Simulation summary

formula, space group, system, theory, result
Y2Se3, Immm, -, r²SCAN+rVV10, theoretical Eg (direct) 2.20 eV
YMg2O2(PO4), "P-1, no. 2", -, r²SCAN+rVV10, theoretical Eg (direct) 4.92 eV
barium bismuth cobalt oxide Ba2BiCoO5, "Ama2, no. 40", -, r²SCAN+U, theoretical Eg (direct) 1.82 eV
BaGeO2(SO4), "P-1, no. 2", -, r²SCAN, theoretical Eg (direct) 3.88 eV
intermetallic Th3Ni3Bi4, "I-43d, no. 220", -, HSE, theoretical Eg (direct) 1.17 eV; theoretical Eg^SOC 0.81 eV
Mg3Te2Se, "Cc, no. 9", -, HSE, theoretical Eg (direct) 3.20 eV
strontium indium nitride Sr3In2N4, "I41/acd, no. 142", treated as non-magnetic, r²SCAN, theoretical Eg (direct) 1.00 eV
La12Cu5AlSi3Se9S19, P1, -, HSE, theoretical Eg (direct) 2.77 eV